- CoPtPd4Ni2 [R3m]: PBEsol atomic volume 13 Å³ per atom
- ZnPb$_3$ [Pm$\bar{3}$m]: MACE-MPA-0 (machine-learned potential) atomic volume 28 Å³ per atom